Calculated properties

- interstitial H in a TiN(001)/m-HfO2(010)/TiN(001) stack with an excess of 3.7 O per nm², 2.7 Å inside the electrode from interface 1, 9.4×10¹³ per cm²: HSE06 hybrid DFT (remark: one site in one model; only its sign was checked against measurements) shift of the electron barrier (positive if the effective work function rises) 0.00 eV